DFT results

Crystal, Case, Theory, Remark, Result
wet-etch step in which H3PO4 in water breaks the Ga-O bond of the Ga2O3 cluster model Ga(OH)2(H2O)-OGa(OH)2(H2O), "3 additional explicit water molecules, 1 M etchant, pathway in which the metal first binds the incoming group", r2SCAN-D4/SMD//B3LYP-D4, "this method missed its lab check; the metal has fewer neighbors than in many solids, so may react far more easily than its film; the metal may hold too few waters; ωB97M-V's barriers on metals are below measured ones; forms with a further bridge, which can be much lower, were left out", "overall free-energy barrier ΔG‡ (25 °C, largest climb from the reactants or any earlier minimum) 30.2 kJ mol⁻¹; log10 of the Eyring rate constant per bond (s⁻¹) at 25 °C and 1 M etchant 7.5"
bare (-111) surface of monoclinic ZrO2, "etch step COF2(g) → COF (on 1 O and 1 Zr) + F (on 1 Zr) (COF2 breaking its C-F bond), computational cell spanning 1.33 nm² in the surface plane", HSE06-D3(BJ)//r2SCAN+rVV10, not checked against measurements, adsorption energy of the pre-reaction complex (negative if exothermic) -0.60 eV; energy of reaction (infinitely separated reactants to product) -3.01 eV